Simulation summary

When $\mathrm{Se_{P}}$ in triclinic copper phosphide CuP$_{10}$ (P$\bar{1}$) (2i site at (0.25, 0.91, 0.55)) is calculated with r²SCAN+rVV10 with HSE06 band edges, the unpaired electrons (charge +1) is 0.00, the unpaired electrons (charge 0) is 1 and the unpaired electrons (charge -1) is 0.00. We ran HSE06 on a nearest-neighbor $\mathrm{Hf_{Y}}$–$\mathrm{V_{Y}}$ pair in C-type yttrium oxide (remark: shallow levels aren't counted) and found that its lowest stable charge is -2 e. When a nearest-neighbor $\mathrm{Ag_{Zn}}$–$\mathrm{Na_{Zn}}$ pair in zinc oxide is calculated with r²SCAN, the lowest energy found relative to the nearest pair (charge -2, 4.56 Å apart) is -0.18 eV. We ran r²SCAN on the antiperovskite Mn$_{3}$PdN(100) surface (terminated by MnPd over Mn$_{2}$N) and found that its work function is 4.34 eV.